Calculated properties

* CH2CO adsorbed on Rh(211): rev-vdW-DF2 zero-point energy change on adsorption 0.06 eV, net Bader charge on the adsorbate -0.60 e, work function change on adsorption (one adsorbate per 1.07 nm²) -0.11 eV, highest harmonic wavenumber of the adsorbate 2994 cm-1
* Al(CH₃CH(CH₃)O)Cl₂ adsorbed on Al-terminated Al₃Ti(110): rev-vdW-DF2 zero-point energy change on adsorption 0.01 eV, net Bader charge on the adsorbate -1.18 e, work function change on adsorption (one adsorbate per 1.4 nm²) 0.04 eV, highest harmonic wavenumber of the adsorbate 3023 cm-1
* CpH adsorbed on Al-terminated RuAl(100): rev-vdW-DF2 zero-point energy change on adsorption 0 eV, net Bader charge on the adsorbate -1.54 e, work function change on adsorption (one adsorbate per 1.07 nm²) 0.09 eV, highest harmonic wavenumber of the adsorbate 3091 cm-1
* CH₃CH(CH₃)CH₃ on CsCl-structured RuSi(110), mixed Ru/Si termination: rev-vdW-DF2 zero-point energy change on adsorption -0.02 eV, net Bader charge on the adsorbate -0.01 e, work function change on adsorption (one adsorbate per 0.97 nm²) -0.44 eV, highest harmonic wavenumber of the adsorbate 2993 cm-1
* CH₃I on Si-terminated hexagonal MoSi₂(101̄1): rev-vdW-DF2 zero-point energy change on adsorption 0.02 eV, net Bader charge on the adsorbate 0.09 e, work function change on adsorption (one adsorbate per 1.07 nm²) -0.53 eV, highest harmonic wavenumber of the adsorbate 3104 cm-1
* AlBr₃ adsorbed on the Mo (111) facet: rev-vdW-DF2 (remark: some starts fell apart, so it may be short-lived) zero-point energy change on adsorption 0 eV, net Bader charge on the adsorbate -0.59 e, work function change on adsorption (one adsorbate per 1.2 nm²) 0.33 eV, highest harmonic wavenumber of the adsorbate 280 cm-1
* CH₄ adsorbed on the Si-terminated NiSi₂(111) surface: rev-vdW-DF2 zero-point energy change on adsorption 0.02 eV, net Bader charge on the adsorbate -0.02 e, work function change on adsorption (one adsorbate per 1.15 nm²) -0.03 eV, highest harmonic wavenumber of the adsorbate 3056 cm-1
* Al(N,N'-diisopropylacetamidinato)(CH₃)₂ on Al/Co-terminated CoAl(110), iPr-amd: N,N'-diisopropylacetamidinate: rev-vdW-DF2 zero-point energy change on adsorption -0.01 eV, net Bader charge on the adsorbate -0.22 e, work function change on adsorption (one adsorbate per 1.6 nm²) -0.89 eV, highest harmonic wavenumber of the adsorbate 3109 cm-1